tin dioxide (SnO₂) (#136), (110) cleavage, rutile-type structure; r2SCAN meta-GGA (remark: this method missed its lab check; leaves out plastic flow and lattice trapping); ideally brittle (Griffith) mode I toughness, minimised over crack front orientation 0.79 MPa m^0.5; Griffith fracture toughness K_Ic (max. over crack front orientations) 0.94 MPa m^0.5